crystal & symmetry & case & functional & remark & result \\
\hline
interstitial H near the interface of SiO2 on relaxed Si0.25Ge0.75(001) & - & 1.5 Å into the amorphous SiO2 from interface 2, bonded to 1 O at charge +1, bonded to 1 Si at charge -1 & HSE06 hybrid DFT & one site in one model; the H stays a proton, with its electrons on the stack's own atoms; its depth differs with its charge; this method missed its lab check; includes rebonding & E$_{T}$,vert(0→-1) − E$_{V}$(Si$_{0.25}$Ge$_{0.75}$) 0.93 eV; structural relaxation energy after vertical charging, q = 0 to q = -1 0.32 eV; mass-weighted distortion ΔQ (0/-1) 11.8 amu^½ Å \\
Zn_4 on single-layer MoSe$_{2}$ & - & unreacted adsorbed state & HSE06+D3(BJ)//r²SCAN+rVV10 & the same calculation in r2SCAN+rVV10 missed its lab check & relative energy of the upright or heaped isomer with respect to the flat-lying isomer 0.12 eV \\
hydroxylated anatase TiO2(001), with 4.7 terminal OH per nm² & - & surface Ti atom (bonded to 5 O, and to N of the adsorbate; 1.6 Å below the adsorbate-free surface's top heavy atom) beside intact adsorbed HNMe2, coverage 0.78 per nm² & r²SCAN+rVV10 & the real surface's full reconstruction is left out; at best metastable, as a reacted form is lower & min. Ti-O bond distance 1.82 Å; Ti-O bond length (max) 2.02 Å; Ti–N bond length to the adsorbate 2.26 Å \\
shorted FeCAP made of (001)-oriented Pca21 Hf$_{0.5}$Zr$_{0.5}$O$_{2}$ and Mo(110) electrodes & - & 8 cation planes thick, ordered alloy, bcc Mo strained to fit the film, abrupt single-domain model, polarization counted from cubic fluorite, with W in place of all the outermost cations and 1 O added for each outermost cation at its top interface, polarized away from the top interface & r²SCAN+rVV10 & not checked against measurements; the film became distorted at an interface & n-type Schottky barrier shift at the top interface with respect to the stoichiometric case 0.84 eV \\
amorphous mixed oxide of indium, gallium and zinc in the atomic proportions 5:1:3 & - & O atom (bonded to 2 In and 1 Zn; 3.05 Å from the defect) at an O vacancy with one H 3.0 Å away (charge -1; as H on metal; the missing O was bonded to 1 Ga and 2 Zn; the metals nearest to the vacant site are Ga at 1.6 Å, Zn at 1.7 Å, Zn at 2.0 Å, Zn at 3.0 Å and Zn at 3.2 Å) & LAK on r²SCAN geometries & such values missed their lab check; a learned potential made the glass; it may ionize in a larger cell; metals trap two of the electrons, and in HSE06 such forms are almost never as stable as charge +1 & ¹⁷O quadrupole coupling constant (C_Q) 5.34 MHz \\
reaction SiCl$_{3}$N(C(CH$_{3}$)(NCH(CH$_{3}$)$_{2}$))(CH(CH$_{3}$)$_{2}$)* → iPr-amd* + SiCl$_{3}$* on Ni/Si-terminated NiSi(010) (axes b < a < c) & - & iPr-amd: N,N'-diisopropylacetamidinate & r²SCAN+rVV10//rev-vdW-DF2 & not checked against measurements; a lower, chelated state may have been missed & reaction energy for separately adsorbed reactants and products -1.57 eV \\
reaction Ir(MeCp)(cod)* → Ir(cyclo[C(CH2)CHCHCHCH])(cod)* + H* on Ir(211) precovered with 1.1 (MeCp) per nm² & - & 1.82 nm² cell, cod: 1,5-cyclooctadiene & RPBE//rev-vdW-DF2 & an adsorbate's ring lies on the surface, and has nearly left its metal & energy barrier for the surface reaction from the adsorbed initial state 0.69 eV \\
hexagonal La2O3 & P-3m1 & Al on La's site & HSE06 hybrid DFT & r2SCAN misplaces the host's 4f levels; the carriers may be the host's own; a charge may not be stable; the host's gap may be too narrow & transition level ε(+3/+2) measured from the VBM 0.50 eV; transition level ε(+3/+2) measured down from the CBM 4.74 eV; transition level ε(+2/0) measured from the VBM 1.08 eV; transition level ε(+2/0) measured down from the CBM 4.15 eV \\
beta-Ga$_{2}$O$_{3}$ & - & In incorporated on the Ga sublattice paired with Mg incorporated on the Ga sublattice, charge +1, spin 1, on the Ga site with 6 O at a mean 2.00 Å and the Ga site with 6 O at a mean 2.00 Å, about C1 symmetry, nucleus: Mg with 6 O at 1.96 to 2.15 Å, part of the defect, 2.15 Å from the atom with the most spin & DD-PBE0 on HSE06 geometries & the isotropic part lacks core polarization & A$_{iso}$(²⁵Mg) 1.98 MHz; axial component b of the ²⁵Mg hyperfine tensor (A$_{∥}$ = A$_{iso}$ + 2b) 0.14 MHz \\
rutile TiO$_{2}$ codoped with 4 Mg_Ti and 8 Sb_Ti per 12 f.u. & - & stress-free P42/mnm cell, most stable ordering found, in the frame of the ideal rutile cell with a ≤ b & DFT-LDA & the same calculation in r2SCAN+rVV10 missed its lab check; undoped rutile TiO2 comes out much too soft & soft-mode frequency along the a axis 257 cm⁻¹; soft-mode frequency ω$_{s}$ in the b direction 257 cm⁻¹; soft TO mode frequency for E ∥ c 490 cm⁻¹; soft-mode fraction of the ionic dielectric tensor component ε$_{ion}$,aa 0.24; fraction of the b-axis ionic permittivity due to the soft mode 0.24; relative weight of the soft mode in the phonon part of the permittivity (E ∥ c) 0.93 \\
Si(111):Cl with a single Cl on every topmost Si atom & - & C atom (in CH3; bonded to 3 H, and to Si of the surface) of reacted AlMe2(OiPr) (split into C4H10AlClO (with Cl from the slab, with no bond to the surface) and CH3 (on Si)), adsorbed at an areal density of 0.87/nm² & HSE06 ΔSCF on r²SCAN+rVV10 geometries & not checked against measurements; other products may be lower & C 1s binding energy shift relative to C bonded to 3 H and Al in gas-phase AlMe2(OiPr) -0.63 eV \\
Rh atom dissolved interstitially in amorphous Na$_{2}$Si$_{2}$O$_{5}$ & - & q = +2, E$_{F}$ = E$_{g}$/2 above the VBM, average of the lowest-energy sites of all cells & PBEsol on r²SCAN geometries & not checked against measurements; a learned potential made the glass; an electronic state is unsure & solution energy with bulk rhodium as the reference state 3.16 eV; solution energy relative to an isolated Rh atom -3.51 eV \\
amorphous mixed oxide of indium, gallium and zinc in the atomic proportions 5:1:6 & - & O atom (bonded to 2 In and 2 Zn at 1.94 to 2.21 Å), quenched sample no. 5, free of defects & r2SCAN meta-GGA & such values missed their lab check; a learned potential made the glass & ¹⁷O quadrupole coupling constant (C_Q) 1.93 MHz; EFG tensor asymmetry 0.42 \\
amorphous InGaZnO$_{4}$ cooled from the melt at 3 K/ps & - & O atom (bonded to 2 In, 1 Ga and 1 Zn; 2.69 Å from the defect) at an O vacancy with one H 2.3 Å away (charge -1; as H on metal; the missing O was bonded to 2 In and 1 Ga; the metals nearest to the vacant site are Ga at 1.4 Å, In at 1.8 Å, In at 2.2 Å, Ga at 3.3 Å and Zn at 3.5 Å) & r2SCAN meta-GGA & such values missed their lab check; a learned potential made the glass; metals trap two of the electrons, and in HSE06 such forms are almost never as stable as charge +1 & ¹⁷O quadrupole coupling constant (C_Q) -2.28 MHz; EFG tensor asymmetry 0.62 \\
Si-O bond breaking by OH⁻(aq) in SiO$_{2}$ modeled as a Si(OH)$_{3}$-OSiH$_{3}$ cluster & - & extra explicit waters: 6, etchant: 1 M, mechanism: associative & B3LYP-D4/C-PCM & this method missed its lab check & Gibbs free energy rise ΔG (25 °C, between the two barrier-defining points of ωB97M-V) 77.0 kJ/mol \\
anatase TiO2 with 2 Y for Ti and 1 Mo for Ti in 16 formula units & - & lowest arrangement found, stress-free, space group P1, the ideal anatase cell's axes a ≤ b & DFT (PBEsol) & not checked against measurements & length of lattice vector a 3.778 Å; unit-cell dimension b 3.833 Å; c-axis lattice constant 10.022 Å; V per formula unit 36.29 Å³; maximum angular distortion of the unit cell from 90° 0.2 ° \\
gaseous InC12H33OSi3 in the saturated vapor over solid In2(C4H11OSi)2(CH2SiMe3)4 (C4H11OSi has SMILES C[Si](C)(C)C[O-], CH2SiMe3 has SMILES C[Si](C)(C)[CH2-]) & - & molecular solid, P$\bar{1}$, 2 f.u. per primitive cell, assumed isostructural with the gallium analogue & rev-vdW-DF2 & this method missed its lab check on differences between like compounds; melting and decomposition are ignored; this method overstates metal-organics' vapor pressures, on average over tenfold; a very soft mode may overstate the entropy and pressure; this functional's sublimation energies depend on the pseudopotentials & amount fraction at the temperature at which the equilibrium vapour pressure is 1 Torr 0.00041 \\
I adatom on Si-terminated IrSi(011) (b < a < c setting) with 4.4 PF$_{3}$ nm⁻² preadsorbed & - & slab cell with a surface area of 1.57 nm² & rev-vdW-DF2 & - & net adsorbate charge (Bader partitioning of the electron density) -0.32 e; work-function difference between the surface with and without the adsorbate 0.02 eV; harmonic ν$_{max}$ of the adsorbate 127 cm⁻¹ \\
HfO2 & Pca21 & W on Hf's site, charge +1, spin 1/2, about C1 symmetry, nucleus: Hf with 7 O at 2.03 to 2.30 Å, 3.93 Å from the atom with the most spin & PBEsol on HSE06 geometries & hardly checked against measurements for such a metal; the electron may be partly the host's own; the isotropic part lacks core polarization & ¹⁷⁷Hf Fermi contact hyperfine interaction 7.10 MHz; ¹⁷⁷Hf dipolar HFC A$_{dip}$ (A∥ = A$_{iso}$ + 2A_dip) 0.67 MHz \\
zircon-type HfSiO$_{4}$ & - & vacant Si site, charge +2, spin 2, about Cs symmetry, nucleus: O with 1 O at 1.32 Å and 2 Hf at 2.27 to 2.81 Å, 5.44 Å from the atom with the most spin & DD-PBE0 on HSE06 geometries & a lower, rearranged state exists; the state is in doubt & Fermi contact hyperfine coupling a$_{iso}$ of ¹⁷O -15.2 MHz; ¹⁷O anisotropic HFCC A$_{aniso}$ (A∥ = A$_{iso}$ + 2A_aniso) -19.7 MHz; ¹⁷O quadrupole coupling constant -13.5 MHz; site spin magnetisation (Voronoi-cell integration) 0.477 electrons \\
(0001) surface of β-Si$_{3}$N$_{4}$ covered with NH$_{2}$ (6.0 nm⁻²) and NH (6.0 nm⁻²) & - & reaction N-H* + AlH3(NEtMe2) → N-AlH2(NEtMe2)* + H2 (first ligand exchange), A$_{cell}$ = 1.50 nm² & HSE06-D3(BJ)//r²SCAN+rVV10 with a ωB97M-V cluster correction & not checked against measurements & initial-state adsorption energy ΔE$_{ads}$ (negative if energetically favourable) -0.89 eV; E(separated products) − E(separated reactants) -1.14 eV; energy of reaction with all products still adsorbed, relative to the isolated reactants -0.90 eV \\
cleavage of SiH$_{2}$Cl$_{2}$* into SiH$_{2}$Cl* + Cl* on a NbSi$_{2}$(10$\bar{1}$2) slab terminated by Si and pre-covered by 7.8 CH$_{3}$ per nm² & - & slab cell with a surface area of 1.53 nm² & r²SCAN+rVV10//rev-vdW-DF2 & not checked against measurements; the surface itself rearranges; it may split as it lands; the layer rearranges into a higher form than its reference, and a lower one may exist; may include a further rebuilding of the surface & reaction energy for separately adsorbed reactants and products -0.36 eV \\
amorphous SiO2 with 2.1 OSiMe3 and 2.1 OH per nm² & - & surface C atom (bonded to 3 H, and to O of the adsorbate; 0.1 Å above the adsorbate-free surface's top heavy atom) beside reacted atomic O (turned into CH3O (with CH3 from the slab, on Si)), coverage 0.69 per nm² & HSE06 ΔSCF on r²SCAN+rVV10 geometries & its lab check passed, but had no case like this; one small patch, and a learned potential made the glass; the surface is metastable, as it has a lower form; other products may be lower & C 1s core ionization energy (relative to the vacuum level of the surface with no adsorbate, calibrated using one experimental peak) 291.28 eV \\
amorphous In-Zn oxide (In:Zn = 1:2) & - & O atom (bonded to 1 In and 3 Zn; 3.77 Å from the defect) at an O vacancy (charge 0; the missing O was bonded to 2 In and 2 Zn; nearest metals In at 1.8 Å, Zn at 1.8 Å, Zn at 2.5 Å, In at 2.7 Å and Zn at 3.1 Å) & LAK on r²SCAN geometries & such values missed their lab check; a learned potential made the glass & ¹⁷O quadrupole coupling constant (C_Q) -1.02 MHz \\